Q: What does PBEsol give for orthorhombic BaSrZrRuO6 in No. 47 (remark: doubtful: the cell and its end members may not have kept one structure)?
A: The energy of mixing from Sr2ZrRuO6 and Ba2ZrRuO6 in the P4/mmm structure is 2.954 meV/atom.